Simulation summary

crystal  space group  case  functional  remark  result
monoclinic iridium platinum nickel silicide IrPtNi2Si4  Pm  +0.5% uniaxial strain along [001]  MACE-MPA-0 (machine-learned potential)  -  strain energy 0.138 meV per atom; σ (uniaxial, tension positive) 0.670 GPa
cubic LaAlO3  Pm-3m  -3% uniaxial strain along [111]  SevenNet-l3i5 (machine-learned potential)  -  strain energy 11.09 meV per atom; σ (uniaxial, tension positive) -10.80 GPa
monoclinic manganese platinum oxide MnPt3O8  C2/m  -1.5% biaxial strain in the (001) plane  MACE-MPA-0 (machine-learned potential)  -  strain energy 3.417 meV per atom; average in-plane normal stress (+ tensile, − compressive) -3.338 GPa
tetragonal Fe4CoPt3 intermetallic  I4/mmm  +2.4% biaxial strain in the (001) plane, other dimensions held  DFT (PBE)  doubtful  strain energy 18.40 meV per atom
monoclinic hafnium zirconium cobalt phosphide HfZrCoP  P2_1/m  -2.25% uniaxial strain along [100]  PET-OMat-S (machine-learned potential)  -  strain energy 5.023 meV per atom; σ (uniaxial, tension positive) -4.380 GPa
zinc-blende mercury(II) selenide  -  +1.2% biaxial strain in the (111) plane  DFT (PBE)  -  strain energy 2.033 meV per atom; average in-plane normal stress (+ tensile, − compressive) 0.888 GPa
monoclinic magnesium cadmium mercury telluride MgCd2HgTe4  Pm  +1.12% shear strain between [010] and [100]  DFT (LDA)  -  strain energy 0.209 meV per atom; shear component of the stress tensor 0.179 GPa
tetragonal calcium indium silicide CaIn2Si2  P4mm  -1% biaxial strain in the (001) plane  DFT (PBEsol)  -  strain energy 2.050 meV per atom; average in-plane normal stress (+ tensile, − compressive) -1.078 GPa
BaSrZr2O6  P4/mmm  +1.2% biaxial strain in the (001) plane  DFT (PBEsol)  -  strain energy 4.330 meV per atom; average in-plane normal stress (+ tensile, − compressive) 4.190 GPa
InAlPAs  Pmm2  +0.5% uniaxial strain along [001]  PET-OMAD-S (machine-learned potential)  -  strain energy 0.102 meV per atom; σ (uniaxial, tension positive) 0.280 GPa
monoclinic Ge3Si5  Cm  -0.75% uniaxial strain along [100]  PET-OMat-S (machine-learned potential)  -  strain energy 0.538 meV per atom; σ (uniaxial, tension positive) -1.100 GPa
orthorhombic zirconium titanate (ZrTiO4)  Cmmm  +1.6% biaxial strain in the (100) plane, other dimensions held  rigid-ion Morse (force field)  -  strain energy 10.28 meV per atom; average in-plane normal stress (+ tensile, − compressive) 8.508 GPa
SrZrPt2Bi2  R3m  +0.75% biaxial strain in the (0001) plane  PET-MAD-S 1.6 (machine-learned potential)  -  strain energy 1.241 meV per atom; average in-plane normal stress (+ tensile, − compressive) 1.037 GPa
monoclinic dialuminum trisulfide (Al2S3)  Cc  -4.5% biaxial strain in the (001) plane, other dimensions held  MACE-MPA-0+D3(BJ) (machine-learned potential)  -  strain energy 37.38 meV per atom; average in-plane normal stress (+ tensile, − compressive) -7.102 GPa
B1 zinc monoxide  -  +4.5% biaxial strain in the (001) plane  PBE+D3(BJ)  -  strain energy 22.75 meV per atom; average in-plane normal stress (+ tensile, − compressive) 7.276 GPa
tetragonal Mg7La intermetallic  P4/mmm  +1% biaxial strain in the (001) plane  PBE+SOC  doubtful: it includes the strain energy of another functional's geometry  strain energy -0.322 meV per atom
rhombohedral magnesium zinc oxide MgZnO2  R-3m  -3% biaxial strain in the (0001) plane  MACE-MPA-0 (machine-learned potential)  -  strain energy 19.65 meV per atom; average in-plane normal stress (+ tensile, − compressive) -10.94 GPa
O2-type lithium cobalt dioxide  -  -1.5% biaxial strain in the (0001) plane  MACE-MPA-0 (machine-learned potential)  -  strain energy 5.011 meV per atom; average in-plane normal stress (+ tensile, − compressive) -6.388 GPa
Na2CoGaO4  C2/m  +2.4% uniaxial strain along [010]  DFT (r2SCAN)  -  strain energy 5.117 meV per atom; σ (uniaxial, tension positive) 6.954 GPa
beta-trisilicon tetranitride  P6_3/m  +3% uniaxial strain along [11-20], other dimensions held  DFT (PBE)  doubtful  strain energy 11.67 meV per atom
rock-salt yttrium(III) nitride  Fm-3m  -3% uniaxial strain along [110]  DFT (PBEsol)  -  strain energy 12.99 meV per atom; σ (uniaxial, tension positive) -9.783 GPa
trigonal magnesium germanium nitride (MgGeN2)  P3m1  +0.8% uniaxial strain along [0001]  hybrid DFT (HSE06)  doubtful: it includes the strain energy of another functional's geometry  strain energy 2.491 meV per atom
trigonal GeBi2Sb2Te7  P3m1  -0.8% biaxial strain in the (0001) plane  rev-vdW-DF2  -  strain energy 0.862 meV per atom; average in-plane normal stress (+ tensile, − compressive) -0.535 GPa
Rb2PtS2  Immm  +3% biaxial strain in the (001) plane  DFT (PBE)  -  strain energy 13.20 meV per atom; average in-plane normal stress (+ tensile, − compressive) 2.560 GPa